compound; symmetry; case; method; remark; electron effective mass [m_e]
C4H8N10O8; P-1; -; rVV10; doubtful; 4.45
C9Fe3O9Te2; P-1; at 1 GPa; DFT-LDA; -; 3.82
SrHfGe2O6; F-43m; lattice fixed to that of SrHfPb2O6; DFT-LDA; doubtful; 0.41
Rb3K2LiBi2; R-3m; -; TASK; -; 0.24
C2H5N3O3; Cc; at 1 GPa; r²SCAN+D3(BJ); -; 2.23
SrCaFeN2; C2/m; -0.75% uniaxial strain along [100]; r²SCAN; -; 1.11
Li3SO4F; P-43m; -; LDA+U; -; 0.72
Cd6S5Te; R3; [1-100] axis strained uniaxially by +0.5%; EV93; -; 0.17
Pb3Zn2Sn3S8; Cm; lattice fixed to that of Pb3Cd2Sn3S8; GGA-PBEsol; -; 0.27
zinc-blende MgSe; F-43m; -; WC; -; 0.18
Pb3Ti2SnO9; Cm; [001] axis strained uniaxially by -4.5%; r²SCAN; -; 1.44
CH4; I-43m; at 1 GPa; optB88-vdW; -; 0.64
ScInTeS5; P1; on the lattice of InGaTeS5; HSE; -; 0.87
CsCdZn3As3; Pmm2; -; r²SCAN; doubtful: the gap is so narrow that the bands may be inverted; 0.22
C4H12Si; Pnma; at 8 GPa; r²SCAN+D4; -; 0.58
alpha-Li3N; -; (0001) biaxial strain, ε = -1.2%; TASK; -; 0.34